Relaxed structures from a DFT study of CHOH adsorbed on Ir(111) precovered with 3.9 CO per nm²

They can include metastable forms and reference structures, such as a clean host or a free molecule. Learned potentials proposed many of the starting structures, and made any amorphous part.

A slab (C5H2Ir96O5), relaxed in rev-vdW-DF2 with the first 64 atoms held:
108
Lattice="10.9144 0 0 -5.4572 9.4522 0 0 0 27.5" pbc="T T F"
Ir 1.364 0.788 6
Ir 4.093 0.788 6
Ir 6.822 0.788 6
Ir 9.55 0.788 6
Ir 0 3.151 6
Ir 2.729 3.151 6
Ir 5.457 3.151 6
Ir 8.186 3.151 6
Ir -1.364 5.514 6
Ir 1.364 5.514 6
Ir 4.093 5.514 6
Ir 6.822 5.514 6
Ir -2.729 7.877 6
Ir 0 7.877 6
Ir 2.729 7.877 6
Ir 5.457 7.877 6
Ir 0 0 8.228
Ir 2.729 0 8.228
Ir 5.457 0 8.228
Ir 8.186 0 8.228
Ir -1.364 2.363 8.228
Ir 1.364 2.363 8.228
Ir 4.093 2.363 8.228
Ir 6.822 2.363 8.228
Ir -2.729 4.726 8.228
Ir 0 4.726 8.228
Ir 2.729 4.726 8.228
Ir 5.457 4.726 8.228
Ir -4.093 7.089 8.228
Ir -1.364 7.089 8.228
Ir 1.364 7.089 8.228
Ir 4.093 7.089 8.228
Ir 0 1.575 10.456
Ir 2.729 1.575 10.456
Ir 5.457 1.575 10.456
Ir 8.186 1.575 10.456
Ir -1.364 3.938 10.456
Ir 1.364 3.938 10.456
Ir 4.093 3.938 10.456
Ir 6.822 3.938 10.456
Ir -2.729 6.301 10.456
Ir 0 6.301 10.456
Ir 2.729 6.301 10.456
Ir 5.457 6.301 10.456
Ir -4.093 8.665 10.456
Ir -1.364 8.665 10.456
Ir 1.364 8.665 10.456
Ir 4.093 8.665 10.456
Ir 1.364 0.788 12.684
Ir 4.093 0.788 12.684
Ir 6.822 0.788 12.684
Ir 9.55 0.788 12.684
Ir 0 3.151 12.684
Ir 2.729 3.151 12.684
Ir 5.457 3.151 12.684
Ir 8.186 3.151 12.684
Ir -1.364 5.514 12.684
Ir 1.364 5.514 12.684
Ir 4.093 5.514 12.684
Ir 6.822 5.514 12.684
Ir -2.729 7.877 12.684
Ir 0 7.877 12.684
Ir 2.729 7.877 12.684
Ir 5.457 7.877 12.684
Ir 2.733 0.007 14.902
Ir 1.378 2.347 14.912
Ir 4.084 2.359 14.896
Ir 6.827 2.351 14.9
Ir 9.552 2.353 14.885
Ir -2.723 4.737 14.903
Ir 0.007 4.72 14.882
Ir 2.734 4.727 14.901
Ir 5.454 4.725 14.891
Ir -4.087 7.088 14.902
Ir -1.373 7.082 14.908
Ir 1.382 7.1 14.934
Ir 4.087 7.091 14.93
Ir 0.004 9.45 14.903
Ir 2.746 9.443 14.919
Ir 5.457 9.441 14.896
Ir -0.021 1.582 17.056
Ir -1.35 3.907 17.06
Ir 1.342 3.925 17.06
Ir 4.13 3.917 17.056
Ir 6.821 3.964 17.058
Ir 0.002 6.266 17.062
Ir 5.484 6.267 17.064
Ir -1.36 8.647 17.06
Ir 1.349 8.608 17.084
Ir -4.072 8.657 17.053
Ir 5.504 1.579 17.172
Ir 8.176 1.595 17.193
Ir 2.743 1.566 17.287
Ir 2.733 6.243 17.306
Ir -2.709 6.285 17.325
Ir 4.136 8.664 17.281
C 6.835 1.321 18.722
C 2.768 1.55 19.13
C 2.663 6.106 19.141
C 4.306 8.776 19.117
C -2.716 6.294 19.163
O 1.395 9.399 19.223
H 6.82 2.019 19.572
H 0.543 9.219 19.679
O 2.802 1.536 20.287
O 2.61 6.024 20.294
O -2.716 6.298 20.321
O 4.427 8.847 20.265

A slab (C5H2Ir96O5), relaxed in rev-vdW-DF2 with the first 64 atoms held:
108
Lattice="10.9144 0 0 -5.4572 9.4522 0 0 0 27.5" pbc="T T F"
Ir 1.364 0.788 6
Ir 4.093 0.788 6
Ir 6.822 0.788 6
Ir 9.55 0.788 6
Ir 0 3.151 6
Ir 2.729 3.151 6
Ir 5.457 3.151 6
Ir 8.186 3.151 6
Ir -1.364 5.514 6
Ir 1.364 5.514 6
Ir 4.093 5.514 6
Ir 6.822 5.514 6
Ir -2.729 7.877 6
Ir 0 7.877 6
Ir 2.729 7.877 6
Ir 5.457 7.877 6
Ir 0 0 8.228
Ir 2.729 0 8.228
Ir 5.457 0 8.228
Ir 8.186 0 8.228
Ir -1.364 2.363 8.228
Ir 1.364 2.363 8.228
Ir 4.093 2.363 8.228
Ir 6.822 2.363 8.228
Ir -2.729 4.726 8.228
Ir 0 4.726 8.228
Ir 2.729 4.726 8.228
Ir 5.457 4.726 8.228
Ir -4.093 7.089 8.228
Ir -1.364 7.089 8.228
Ir 1.364 7.089 8.228
Ir 4.093 7.089 8.228
Ir 0 1.575 10.456
Ir 2.729 1.575 10.456
Ir 5.457 1.575 10.456
Ir 8.186 1.575 10.456
Ir -1.364 3.938 10.456
Ir 1.364 3.938 10.456
Ir 4.093 3.938 10.456
Ir 6.822 3.938 10.456
Ir -2.729 6.301 10.456
Ir 0 6.301 10.456
Ir 2.729 6.301 10.456
Ir 5.457 6.301 10.456
Ir -4.093 8.665 10.456
Ir -1.364 8.665 10.456
Ir 1.364 8.665 10.456
Ir 4.093 8.665 10.456
Ir 1.364 0.788 12.684
Ir 4.093 0.788 12.684
Ir 6.822 0.788 12.684
Ir 9.55 0.788 12.684
Ir 0 3.151 12.684
Ir 2.729 3.151 12.684
Ir 5.457 3.151 12.684
Ir 8.186 3.151 12.684
Ir -1.364 5.514 12.684
Ir 1.364 5.514 12.684
Ir 4.093 5.514 12.684
Ir 6.822 5.514 12.684
Ir -2.729 7.877 12.684
Ir 0 7.877 12.684
Ir 2.729 7.877 12.684
Ir 5.457 7.877 12.684
Ir 2.729 0.001 14.901
Ir 5.458 0.001 14.88
Ir 8.196 0.018 14.902
Ir 1.377 2.37 14.924
Ir 4.081 2.361 14.908
Ir 6.832 2.365 14.906
Ir 9.55 2.359 14.905
Ir -2.725 4.737 14.907
Ir 0.002 4.712 14.899
Ir 2.726 4.704 14.91
Ir 5.458 4.733 14.914
Ir -1.376 7.081 14.901
Ir 1.374 7.087 14.892
Ir 4.104 7.082 14.9
Ir 6.825 7.073 14.931
Ir -5.445 9.45 14.889
Ir -0.001 1.548 17.061
Ir 5.481 1.562 17.067
Ir -1.367 3.915 17.06
Ir 4.113 3.925 17.065
Ir 6.831 3.914 17.062
Ir 0.033 6.323 17.053
Ir 2.721 6.317 17.051
Ir -4.105 8.677 17.066
Ir -1.323 8.658 17.051
Ir 1.367 8.663 17.06
Ir 4.103 8.671 17.066
Ir 2.758 1.541 17.306
Ir 8.204 1.558 17.329
Ir 1.362 3.96 17.306
Ir -2.688 6.296 17.292
Ir 5.438 6.296 17.303
C 2.842 1.392 19.14
C 1.25 4.097 19.14
C -2.502 6.291 19.128
C 5.27 6.291 19.138
C 8.199 1.558 19.235
H 6.467 2.259 19.479
H 9.051 1.208 19.84
O 7.233 1.95 20.034
O 2.899 1.295 20.292
O 1.173 4.182 20.292
O -2.382 6.286 20.279
O 5.161 6.289 20.29

A slab (C5H2Ir96O5), relaxed in rev-vdW-DF2 with the first 64 atoms held:
108
Lattice="10.9144 0 0 -5.4572 9.4522 0 0 0 27.5" pbc="T T F"
Ir 1.364 0.788 6
Ir 4.093 0.788 6
Ir 6.822 0.788 6
Ir 9.55 0.788 6
Ir 0 3.151 6
Ir 2.729 3.151 6
Ir 5.457 3.151 6
Ir 8.186 3.151 6
Ir -1.364 5.514 6
Ir 1.364 5.514 6
Ir 4.093 5.514 6
Ir 6.822 5.514 6
Ir -2.729 7.877 6
Ir 0 7.877 6
Ir 2.729 7.877 6
Ir 5.457 7.877 6
Ir 0 0 8.228
Ir 2.729 0 8.228
Ir 5.457 0 8.228
Ir 8.186 0 8.228
Ir -1.364 2.363 8.228
Ir 1.364 2.363 8.228
Ir 4.093 2.363 8.228
Ir 6.822 2.363 8.228
Ir -2.729 4.726 8.228
Ir 0 4.726 8.228
Ir 2.729 4.726 8.228
Ir 5.457 4.726 8.228
Ir -4.093 7.089 8.228
Ir -1.364 7.089 8.228
Ir 1.364 7.089 8.228
Ir 4.093 7.089 8.228
Ir 0 1.575 10.456
Ir 2.729 1.575 10.456
Ir 5.457 1.575 10.456
Ir 8.186 1.575 10.456
Ir -1.364 3.938 10.456
Ir 1.364 3.938 10.456
Ir 4.093 3.938 10.456
Ir 6.822 3.938 10.456
Ir -2.729 6.301 10.456
Ir 0 6.301 10.456
Ir 2.729 6.301 10.456
Ir 5.457 6.301 10.456
Ir -4.093 8.665 10.456
Ir -1.364 8.665 10.456
Ir 1.364 8.665 10.456
Ir 4.093 8.665 10.456
Ir 1.364 0.788 12.684
Ir 4.093 0.788 12.684
Ir 6.822 0.788 12.684
Ir 9.55 0.788 12.684
Ir 0 3.151 12.684
Ir 2.729 3.151 12.684
Ir 5.457 3.151 12.684
Ir 8.186 3.151 12.684
Ir -1.364 5.514 12.684
Ir 1.364 5.514 12.684
Ir 4.093 5.514 12.684
Ir 6.822 5.514 12.684
Ir -2.729 7.877 12.684
Ir 0 7.877 12.684
Ir 2.729 7.877 12.684
Ir 5.457 7.877 12.684
Ir 2.724 0.003 14.923
Ir 5.458 0 14.894
Ir 1.378 2.343 14.904
Ir -1.349 2.355 14.896
Ir 4.09 2.355 14.899
Ir 6.825 2.376 14.901
Ir 0.001 4.738 14.905
Ir 2.734 4.723 14.886
Ir 5.471 4.723 14.907
Ir 8.179 4.723 14.903
Ir -4.086 7.099 14.9
Ir -1.361 7.082 14.904
Ir 1.359 7.08 14.902
Ir 4.101 7.108 14.91
Ir -5.443 9.439 14.934
Ir 2.74 9.444 14.899
Ir -0.016 1.599 17.075
Ir 5.484 1.556 17.056
Ir 8.203 1.576 17.059
Ir -1.345 3.919 17.059
Ir 1.38 3.937 17.062
Ir 4.091 3.955 17.059
Ir -2.715 6.282 17.056
Ir 2.75 6.28 17.054
Ir 5.455 6.285 17.06
Ir -1.319 8.662 17.061
Ir 1.363 8.671 17.059
Ir 2.756 1.599 17.288
Ir 6.832 3.929 17.307
Ir 0.019 6.295 17.312
Ir -4.074 8.634 17.283
Ir 4.069 8.654 17.314
C 2.844 1.756 19.125
C 6.835 3.928 19.15
C -3.946 8.406 19.11
C 0.019 6.293 19.153
C 3.876 8.724 19.213
H 9.72 1.103 19.456
H 3.608 7.843 19.819
O 9.49 0.306 20.008
O 2.901 1.86 20.276
O 6.838 3.927 20.306
O 0.027 6.292 20.31
O -3.873 8.252 20.255

A slab (C5H2Ir96O5), relaxed in rev-vdW-DF2 with the first 64 atoms held:
108
Lattice="10.9144 0 0 -5.4572 9.4522 0 0 0 27.5" pbc="T T F"
Ir 1.364 0.788 6
Ir 4.093 0.788 6
Ir 6.822 0.788 6
Ir 9.55 0.788 6
Ir 0 3.151 6
Ir 2.729 3.151 6
Ir 5.457 3.151 6
Ir 8.186 3.151 6
Ir -1.364 5.514 6
Ir 1.364 5.514 6
Ir 4.093 5.514 6
Ir 6.822 5.514 6
Ir -2.729 7.877 6
Ir 0 7.877 6
Ir 2.729 7.877 6
Ir 5.457 7.877 6
Ir 0 0 8.228
Ir 2.729 0 8.228
Ir 5.457 0 8.228
Ir 8.186 0 8.228
Ir -1.364 2.363 8.228
Ir 1.364 2.363 8.228
Ir 4.093 2.363 8.228
Ir 6.822 2.363 8.228
Ir -2.729 4.726 8.228
Ir 0 4.726 8.228
Ir 2.729 4.726 8.228
Ir 5.457 4.726 8.228
Ir -4.093 7.089 8.228
Ir -1.364 7.089 8.228
Ir 1.364 7.089 8.228
Ir 4.093 7.089 8.228
Ir 0 1.575 10.456
Ir 2.729 1.575 10.456
Ir 5.457 1.575 10.456
Ir 8.186 1.575 10.456
Ir -1.364 3.938 10.456
Ir 1.364 3.938 10.456
Ir 4.093 3.938 10.456
Ir 6.822 3.938 10.456
Ir -2.729 6.301 10.456
Ir 0 6.301 10.456
Ir 2.729 6.301 10.456
Ir 5.457 6.301 10.456
Ir -4.093 8.665 10.456
Ir -1.364 8.665 10.456
Ir 1.364 8.665 10.456
Ir 4.093 8.665 10.456
Ir 1.364 0.788 12.684
Ir 4.093 0.788 12.684
Ir 6.822 0.788 12.684
Ir 9.55 0.788 12.684
Ir 0 3.151 12.684
Ir 2.729 3.151 12.684
Ir 5.457 3.151 12.684
Ir 8.186 3.151 12.684
Ir -1.364 5.514 12.684
Ir 1.364 5.514 12.684
Ir 4.093 5.514 12.684
Ir 6.822 5.514 12.684
Ir -2.729 7.877 12.684
Ir 0 7.877 12.684
Ir 2.729 7.877 12.684
Ir 5.457 7.877 12.684
Ir 2.741 0.01 14.9
Ir 5.455 0.002 14.9
Ir 8.188 0.003 14.893
Ir -1.357 2.37 14.894
Ir 1.377 2.36 14.911
Ir 4.084 2.362 14.896
Ir 6.833 2.36 14.902
Ir -2.709 4.727 14.93
Ir -0.007 4.712 14.904
Ir 2.727 4.726 14.904
Ir 5.465 4.718 14.89
Ir -4.082 7.082 14.897
Ir -1.372 7.075 14.915
Ir 1.368 7.09 14.932
Ir 4.08 7.074 14.909
Ir -5.452 9.449 14.891
Ir -0.009 1.534 17.059
Ir 1.381 3.932 17.059
Ir 4.13 3.92 17.057
Ir 6.798 3.966 17.066
Ir 0.014 6.286 17.061
Ir 5.468 6.291 17.062
Ir 1.37 8.609 17.082
Ir -4.102 8.668 17.05
Ir -1.353 8.654 17.06
Ir 4.126 8.657 17.059
Ir 8.183 1.541 17.166
Ir 5.512 1.575 17.182
Ir 2.748 1.561 17.297
Ir -1.337 3.9 17.291
Ir -2.728 6.319 17.312
Ir 2.756 6.271 17.317
C 6.867 1.306 18.717
C 2.778 1.559 19.139
C -1.244 3.733 19.126
C -2.801 6.47 19.145
C 2.758 6.25 19.157
O 1.435 9.39 19.226
H 6.869 2.013 19.561
H 0.583 9.207 19.681
O 2.817 1.553 20.296
O -1.198 3.619 20.277
O 2.749 6.245 20.314
O -2.842 6.569 20.298

A slab (C5H2Ir96O5), relaxed in rev-vdW-DF2 with the first 64 atoms held:
108
Lattice="10.9144 0 0 -5.4572 9.4522 0 0 0 27.5" pbc="T T F"
Ir 1.364 0.788 6
Ir 4.093 0.788 6
Ir 6.822 0.788 6
Ir 9.55 0.788 6
Ir 0 3.151 6
Ir 2.729 3.151 6
Ir 5.457 3.151 6
Ir 8.186 3.151 6
Ir -1.364 5.514 6
Ir 1.364 5.514 6
Ir 4.093 5.514 6
Ir 6.822 5.514 6
Ir -2.729 7.877 6
Ir 0 7.877 6
Ir 2.729 7.877 6
Ir 5.457 7.877 6
Ir 0 0 8.228
Ir 2.729 0 8.228
Ir 5.457 0 8.228
Ir 8.186 0 8.228
Ir -1.364 2.363 8.228
Ir 1.364 2.363 8.228
Ir 4.093 2.363 8.228
Ir 6.822 2.363 8.228
Ir -2.729 4.726 8.228
Ir 0 4.726 8.228
Ir 2.729 4.726 8.228
Ir 5.457 4.726 8.228
Ir -4.093 7.089 8.228
Ir -1.364 7.089 8.228
Ir 1.364 7.089 8.228
Ir 4.093 7.089 8.228
Ir 0 1.575 10.456
Ir 2.729 1.575 10.456
Ir 5.457 1.575 10.456
Ir 8.186 1.575 10.456
Ir -1.364 3.938 10.456
Ir 1.364 3.938 10.456
Ir 4.093 3.938 10.456
Ir 6.822 3.938 10.456
Ir -2.729 6.301 10.456
Ir 0 6.301 10.456
Ir 2.729 6.301 10.456
Ir 5.457 6.301 10.456
Ir -4.093 8.665 10.456
Ir -1.364 8.665 10.456
Ir 1.364 8.665 10.456
Ir 4.093 8.665 10.456
Ir 1.364 0.788 12.684
Ir 4.093 0.788 12.684
Ir 6.822 0.788 12.684
Ir 9.55 0.788 12.684
Ir 0 3.151 12.684
Ir 2.729 3.151 12.684
Ir 5.457 3.151 12.684
Ir 8.186 3.151 12.684
Ir -1.364 5.514 12.684
Ir 1.364 5.514 12.684
Ir 4.093 5.514 12.684
Ir 6.822 5.514 12.684
Ir -2.729 7.877 12.684
Ir 0 7.877 12.684
Ir 2.729 7.877 12.684
Ir 5.457 7.877 12.684
Ir 0.019 0.001 14.906
Ir 5.454 0.013 14.919
Ir 8.183 0.002 14.884
Ir 4.094 2.343 14.919
Ir 6.82 2.35 14.896
Ir -1.361 2.371 14.919
Ir 1.366 2.352 14.9
Ir -2.71 4.72 14.904
Ir -0.005 4.717 14.899
Ir 2.721 4.712 14.893
Ir 5.466 4.716 14.889
Ir -4.082 7.102 14.902
Ir -1.36 7.094 14.9
Ir 1.354 7.095 14.898
Ir 4.099 7.098 14.879
Ir 2.738 0.004 14.957
Ir 8.199 1.538 17.057
Ir -0.02 1.567 17.062
Ir 1.378 3.972 17.059
Ir 4.105 3.967 17.058
Ir 6.817 3.956 17.052
Ir -2.732 6.282 17.062
Ir 2.787 6.276 17.06
Ir 5.45 6.282 17.056
Ir 4.066 8.65 17.061
Ir -1.39 8.664 17.081
Ir 0.039 6.322 17.162
Ir 1.391 8.616 17.194
Ir 2.703 1.616 17.302
Ir 5.501 1.596 17.29
Ir -1.359 3.943 17.293
Ir -4.125 8.634 17.307
C 0.481 7.597 18.725
C 5.724 1.666 19.122
C 2.618 1.806 19.133
C -1.345 3.957 19.136
C -4.185 8.452 19.135
O -0.697 8.302 19.226
H 1.075 7.224 19.573
H -1.27 7.661 19.701
O 5.877 1.722 20.266
O 2.564 1.924 20.283
O -1.333 3.983 20.293
O -4.189 8.323 20.287

A slab (C4Ir96O4), relaxed in rev-vdW-DF2 with the first 64 atoms held:
104
Lattice="10.9144 0 0 -5.4572 9.4522 0 0 0 27.5" pbc="T T F"
Ir 1.364 0.788 6
Ir 4.093 0.788 6
Ir 6.822 0.788 6
Ir 9.55 0.788 6
Ir 0 3.151 6
Ir 2.729 3.151 6
Ir 5.457 3.151 6
Ir 8.186 3.151 6
Ir -1.364 5.514 6
Ir 1.364 5.514 6
Ir 4.093 5.514 6
Ir 6.822 5.514 6
Ir -2.729 7.877 6
Ir 0 7.877 6
Ir 2.729 7.877 6
Ir 5.457 7.877 6
Ir 0 0 8.228
Ir 2.729 0 8.228
Ir 5.457 0 8.228
Ir 8.186 0 8.228
Ir -1.364 2.363 8.228
Ir 1.364 2.363 8.228
Ir 4.093 2.363 8.228
Ir 6.822 2.363 8.228
Ir -2.729 4.726 8.228
Ir 0 4.726 8.228
Ir 2.729 4.726 8.228
Ir 5.457 4.726 8.228
Ir -4.093 7.089 8.228
Ir -1.364 7.089 8.228
Ir 1.364 7.089 8.228
Ir 4.093 7.089 8.228
Ir 0 1.575 10.456
Ir 2.729 1.575 10.456
Ir 5.457 1.575 10.456
Ir 8.186 1.575 10.456
Ir -1.364 3.938 10.456
Ir 1.364 3.938 10.456
Ir 4.093 3.938 10.456
Ir 6.822 3.938 10.456
Ir -2.729 6.301 10.456
Ir 0 6.301 10.456
Ir 2.729 6.301 10.456
Ir 5.457 6.301 10.456
Ir -4.093 8.665 10.456
Ir -1.364 8.665 10.456
Ir 1.364 8.665 10.456
Ir 4.093 8.665 10.456
Ir 1.364 0.788 12.684
Ir 4.093 0.788 12.684
Ir 6.822 0.788 12.684
Ir 9.55 0.788 12.684
Ir 0 3.151 12.684
Ir 2.729 3.151 12.684
Ir 5.457 3.151 12.684
Ir 8.186 3.151 12.684
Ir -1.364 5.514 12.684
Ir 1.364 5.514 12.684
Ir 4.093 5.514 12.684
Ir 6.822 5.514 12.684
Ir -2.729 7.877 12.684
Ir 0 7.877 12.684
Ir 2.729 7.877 12.684
Ir 5.457 7.877 12.684
Ir 2.728 0 14.907
Ir -1.349 2.371 14.893
Ir 1.381 2.37 14.929
Ir 4.077 2.36 14.911
Ir 6.819 2.375 14.896
Ir -2.725 4.746 14.91
Ir 0.005 4.72 14.9
Ir 2.728 4.706 14.908
Ir 5.458 4.736 14.915
Ir -1.375 7.082 14.904
Ir 1.369 7.077 14.891
Ir 4.106 7.076 14.902
Ir 6.826 7.074 14.935
Ir -5.438 9.445 14.894
Ir -0.009 9.45 14.885
Ir 2.736 9.447 14.886
Ir -0.021 1.556 17.066
Ir 5.501 1.564 17.069
Ir 8.197 1.561 17.066
Ir -1.371 3.901 17.067
Ir 4.116 3.924 17.066
Ir 6.837 3.898 17.067
Ir 0.032 6.323 17.054
Ir 2.719 6.316 17.055
Ir -4.108 8.679 17.068
Ir -1.32 8.656 17.057
Ir 1.378 8.669 17.067
Ir 4.085 8.684 17.069
Ir 2.761 1.542 17.302
Ir 1.361 3.957 17.308
Ir -2.689 6.293 17.292
Ir 5.436 6.297 17.301
C 2.842 1.386 19.139
C 1.261 4.102 19.145
C -2.5 6.293 19.13
C 5.269 6.291 19.139
O 2.892 1.283 20.29
O 1.193 4.194 20.295
O -2.378 6.293 20.28
O 5.162 6.288 20.29
